Computed values

With HSE06-D3(BJ)//r2SCAN+rVV10 with a CCSD(T) cluster correction, we obtain for the etch step (*O)4Si + HCl(g) → (*O)3SiCl + *OH (HCl breaking the Si-O back bond) on bare siloxane-reconstructed α-quartz SiO2(0001) (1.44 nm² surface cell) (remark: not checked against measurements) an adsorption energy E_ads before reaction (negative = exothermic) of -0.23 eV and a reaction energy ΔEr (product relative to isolated reactants) of -0.40 eV.
Calculations on Zn adatom on Rh(111) precovered with 15.9 Zn atoms per nm² (surface cell area 1.01 nm²) with RPBE//rev-vdW-DF2 (remark: the same calculation in rev-vdW-DF2 missed its lab check on clean surfaces) yield an Ead (negative = bound) of -0.05 eV and an adsorption energy difference from the bare surface (positive if weaker) of 1.16 eV.
With r2SCAN ΔSCF on r2SCAN+rVV10 geometries, we obtain for a C atom (bonded to 2 H, O and C) of intact adsorbed EtOH on hydroxylated monoclinic HfO2(001) surface (7.6 bridging OH/nm²) (adsorption density 0.95 nm⁻²) (remark: its lab check passed, but had no case like this) a BE(C 1s) relative to E_vac of the surface prior to adsorption (single-line experimental calibration) of 292.12 eV.
Calculations on the reaction SiH2I2* → SiH2I* + I* on Si-terminated CoSi2(111) precovered with 2.7 Me-amd per nm² (1.49 nm² cell, Me-amd: N,N'-dimethylacetamidinate) with rev-vdW-DF2 (remark: not checked against measurements; the layer rearranges into a lower form than its reference; an adsorbed state may be short-lived; the layer has a lower arrangement that the search missed) yield a reaction energy with each species adsorbed separately of -1.61 eV.
Calculations on a surface W atom (bonded to H and 10 W, and to Si of the adsorbate; level with the adsorbate-free surface's top heavy atom; one of 2 alike) beside reacted SiH2(NEt2)2 (split into C8H21N2Si (on W) and H (on W)) on adsorbate-free W (110) facet (adsorption density 0.67 nm⁻²) with RPBE ΔSCF on r2SCAN+rVV10 geometries (remark: its lab check passed, but had no case like this; other products may be lower) yield a W 4f7/2 binding energy (referenced to the Fermi level, calibrated to one measured line) of 31.11 eV and a W 4f7/2 binding energy shift relative to the substrate peak of -0.28 eV.
With G0W0 from r2SCAN + r2SCAN relaxation energies, we obtain for Ru incorporated on the Mg sublattice (Ru_Mg) in normal spinel Al2MgO4 (remark: less sure for a partly filled d or f shell; an unsure finite-size correction; the carriers may be the host's own; a charge may not be stable; the host's gap may be too narrow; not converged with the cell's size; not checked against measurements) a transition level ε(3+/2+) measured from the VBM of 1.45 eV.
Calculations on the TS of the ligand exchange Co(CH2CHCH2)(CO)3(g) + Al(C2H5)3(g) → Co(C2H5)(CO)3(g) + Al(CH2CHCH2)(C2H5)2(g) (step 2 of 2 on the singlet surface) with ωB97X-D3(BJ) yield an imaginary frequency magnitude of 343 cm-1, an internuclear distance R(Co–Al) of the additional bond between the two reactant fragments of 2.67 Å, a Mayer bond order for the additional inter-reactant Co-Al bond of 0.22 and a Hirshfeld fragment charge (first reactant) of 0.10 e.
Calculations on SiH4 adsorbed on Ni/Si-terminated NiSi(111) precovered with 1.9 (EtCp) per nm² (surface cell area 1.54 nm²) with r2SCAN+rVV10//rev-vdW-DF2 (remark: the same calculation in rev-vdW-DF2 missed its lab check on clean surfaces; an adsorbed state may be short-lived; the clean surface's cell may differ in width) yield an adsorption energy difference from the bare surface (positive if weaker) of 0.00 eV.